Calculated properties

r2SCAN+U run on orthorhombic BiNiB3O7 [Aem2] finished: mean Bader charge (Bi) = 2.05 e, mean Bader charge (Ni) = 1.35 e, mean Bader charge (B) = 2.43 e, mean Bader charge (O) = -1.53 e
r²SCAN run on orthorhombic Ba4LuSbO8 [Cmmm] finished: mean Bader charge (Ba) = 1.54 e, mean Bader charge (Lu) = 2.16 e, mean Bader charge (Sb) = 3.01 e, mean Bader charge (O) = -1.42 e